DFT results

compound & symmetry & system & functional & remark & result \\
\hline
Sb₄As₂Te₃S & Cm & - & r2SCAN+D3(BJ) & - & heat of formation -0.09 eV per atom \\
Cu3AgBr2Cl6 & Cm & - & rev-vdW-DF2 & - & density of electronic states g(E) within roughly 0.4 eV on either side of the Fermi level 0.513 states/eV per atom; spin polarization P close to the Fermi level -12.85 %; max. atomic spin moment ms 0.459 μB; enthalpy of mixing ΔH_mix from the Pm end members Ag₂BrCl₃ and Cu₂BrCl₃ 0.797 meV/atom \\
CmPd₃ & - & slab cut parallel to the (111) plane, ~7 Å thick, outermost Cm replaced by Pb & HISS & doubtful & density of electronic states g(E) within roughly 0.2 eV on either side of the Fermi level 0.293 states/eV per atom \\
Ti₂InN & R-3m & Al_In, sublattice concentration 1/7 & mBEEF & - & density of electronic states g(E) within roughly 0.4 eV on either side of the Fermi level 0.534 states/eV per atom \\
RhNiCu₂(100) & I-4m2 & 7.3 Å thick & DFT (r2SCAN) & - & magnetic moment per atom 0.38 μB per atom \\
Pd5Au2Zn2 & C2/m & (100) surface, 11.2 Å film & r2SCAN+SOC & - & density of electronic states g(E) within roughly 0.2 eV on either side of the Fermi level 0.468 states/eV per atom \\
Zr2PtPdGa2 & P-6m2 & neutral Ga vacancy (next to 3 Pt), 36-atom cell & DFT (PBEsol) & - & density of electronic states g(E) within roughly 0.4 eV on either side of the Fermi level 0.623 states/eV per atom \\
TlAt(001) & Fm-3m & 14.0 Å thick & PBEsol+SOC & - & calculated minimum direct energy gap 0.992 eV \\